Fe2Al [P-3m1] by revTPSS -> density of states within about 0.2 eV of the Fermi level 0.486 states/eV per atom, mean Fermi velocity 4.935 10⁵ m/s, spin polarisation near the Fermi level -19.01 %, largest spin moment on one atom 2.257 μB
InN2STi4 [No. 187], (11-20) biaxial strain, ε = -2.4% by WC -> density of states within about 0.2 eV of the Fermi level 0.510 states/eV per atom